Calculated properties

1. Gd<sub>3</sub>AlC (Pm-3m, #221), -0.5% biaxial strain in the (001) plane: DFT (PBE) density 7.098 g/cm³, mean distance to the nearest neighbour 2.664 Å, shortest distance from C to its first shell of neighbours 2.457 Å, longest distance from C to its first shell of neighbours 2.475 Å, strain normal to the (001) plane 0.237 %
2. cubic lanthanum aluminium oxide (Pm-3m, #221), -4.5% uniaxial strain along [111], other dimensions held: GW (G0W0@PBE) calculated band gap 4.53 eV [measured: unstrained LaAlO3 (perovskite): band gap 5.6 eV (d-state bandgap)]
3. AlGa5N6 (P31m): RPBE calculated smallest direct gap 2.215 eV
4. Rb<sub>2</sub>Cs<sub>2</sub>PI (R-3m, #166): HSE03 (remark: doubtful: the step to a band edge, which was taken from another method's bands, may not hold here) calculated band gap 0.34 eV
5. MnP-type platinum monosilicide: DFT (PBEsol) density of states within about 0.2 eV of the Fermi level 0.223 states/eV per atom
6. NbMoS<sub>4</sub> (P-6m2, #187), on the lattice of NbMoSe4: rVV10 density of states within about 0.2 eV of the Fermi level 0.529 states/eV per atom
7. tungsten(VI) sulfide (Pm-3m, #221): r2SCAN meta-GGA elastic constant C44 27.52 GPa, Poisson's ratio (Hill average) 0.303, longitudinal speed of sound in a polycrystal 5.988 km/s, transverse speed of sound in a polycrystal 3.180 km/s, elastic Debye temperature 360.4 K
8. MnFe<sub>2</sub>Pd<sub>9</sub> (P4/mmm, #123): MACE-MPA-0 (machine-learned potential) bulk modulus 160 GPa
9. PbBe4SSe4 (Imm2): r²SCANh calculated band gap 1.10 eV
10. SnMoSe4 (P-3m1), at 3 GPa: DFT-LDA calculated band gap 0.00 eV
11. Dy2V2Mn3Al12 (R-3m): DFT (PBE) lattice constant a 9.004 Å, lattice constant c 12.96 Å
12. ordered Ba<sub>0.5</sub>Ca<sub>0.5</sub>FeO<sub>3</sub> (P4/mmm, #123), spins ferromagnetic: SCAN (remark: doubtful) density of states within about 0.2 eV of the Fermi level 0.172 states/eV per atom, spin polarisation near the Fermi level 5.15 %